Within ωB97X-D3(BJ), the transition state of the gas-phase protolysis SiH2F2 + H2 → SiH3F + HF (singlet path) is found to have a r_Si–F (breaking bond) of 1.93 angstrom, a bond order (Mayer) of the Si–F bond undergoing cleavage of 0.54, a breaking-bond distance r(H–H) of 0.97 angstrom, a MBO of the breaking H–H bond of 0.45, a forming Si–H bond length of 1.68 angstrom and a MBO(Si···H) for the bond being formed of 0.50.
Within ωB97X-D3(BJ), the reactant complex of the gas-phase ligand exchange InF3 + SiCl4 → InClF2 + SiCl3F (singlet) is found to have a Si–F distance (bond formed in the reaction) of 3.37 angstrom and a silicon-fluorine bond order from Mayer analysis for the bond that the reaction forms of 0.02.
Within ωB97X-D3(BJ), the transition state of the gas-phase ligand exchange RuF5 + SiH(CH3)3 → RuHF4 + SiF(CH3)3 (quartet path) is found to have a forming Si–F bond length of 2.12 angstrom and a MBO(Si···F) for the bond being formed of 0.33.
Within ωB97X-D3(BJ), the association complex formed by ZrF4 and SiH(CH3)3 in the gas phase before they exchange ligands to yield ZrHF3 and SiF(CH3)3 (singlet state) is found to have a Si–F distance (bond formed in the reaction) of 3.21 angstrom and a silicon-fluorine bond order from Mayer analysis for the bond that the reaction forms of 0.00.
Within ωB97X-D3(BJ), the transition state of the gas-phase silylation WOF4 + Si2Cl6 → WO(SiCl3)F3 + SiCl3F (singlet path) is found to have a forming Si–F bond length of 1.69 angstrom and a MBO(Si···F) for the bond being formed of 0.79.
the transition state for the gas-phase ligand-exchange reaction AlH2F + SiH4 → AlH3 + SiH3F (on the singlet potential energy surface) was studied in ωB97X-D3(BJ), where its forming Si–F bond length equals 1.86 angstrom and its MBO(Si···F) for the bond being formed equals 0.53.